First-principles data

PBE+D3(BJ) run on rhombohedral Al4P3As (space group R3m) (remark: doubtful: it includes the strain energy of another functional's geometry) finished: formation energy = -0.53 eV/atom
PBEsol run on trigonal YScGaN3 (space group P3m1), Pb_Ga defect, 1 in every 4 substituted finished: substitution energy = 3.13 eV
PBE+D3(BJ) run on monoclinic TaNbWS6 (space group Cm) finished: volume = 18.1 Å³/atom
PBEsol run on Sr6SiGeO2 (space group Imm2) finished: lattice constant a = 7.060 Å, lattice constant b = 10.00 Å, lattice constant c = 7.098 Å